DFT results

Q: What does HSE06 give for Zn on a lattice site next to As on a lattice site in Si (net charge 0, electron spin 1/2, roughly Cs local symmetry)?
A: The net spin on all the As atoms is 0.00 electrons, the net spin on all the Si atoms is 0.87 electrons and the net spin on all the Zn atoms is 0.12 electrons.

Task: estimate the PBEsol on HSE06 geometries result for an As atom occupying an O lattice site in monoclinic HfO2 (defect charge 0, S = 1/2, O position (3 × Hf, d_avg = 2.08 Å), ~C1 point symmetry) (remark: this charge is never the stable one).
Answer: net spin on all the As atoms 0.51 electrons, net spin on all the Hf atoms 0.13 electrons and net spin on all the O atoms 0.35 electrons

Task: estimate the HSE06 result for an As atom occupying a Ga lattice site in GaN (charge state +1, total spin 1/2, approximate point group C3v) (remark: this charge is never the stable one).
Answer: net spin on all the As atoms 0.19 electrons, net spin on all the Ga atoms 0.05 electrons and net spin on all the N atoms 0.76 electrons

Task: estimate the r2SCAN on HSE06 geometries result for a gallium–arsenic divacancy in GaAs (net charge -1, electron spin 1/2, roughly Cs local symmetry) (remark: this charge is never the stable one).
Answer: net spin on all the As atoms 0.28 electrons and net spin on all the Ga atoms 0.72 electrons

Task: estimate the PBEsol on HSE06 geometries result for an As atom occupying a Si lattice site in alpha-quartz SiO2 [P3221, #154] (charge state 0, total spin 1/2, approximate point group C2) (remark: this charge is never the stable one).
Answer: net spin on all the As atoms 0.37 electrons, net spin on all the O atoms 0.61 electrons and net spin on all the Si atoms 0.02 electrons